Computed values

Q: What does r²SCAN give for Sc2AlN3 in Immm (biaxial ε∥ = -3%, (001) plane)?
A: The first-shell N bond distance (max.) is 2.249 Å and the lattice strain Δd/d0 of the (001) planes is 1.441 %.

Task: estimate the rev-vdW-DF2 result for Ta3SiC4 in P-43m (uniaxial [001] strain of +1%).
Answer: N(E) within ~0.2 eV of EF 0.554 states/eV per atom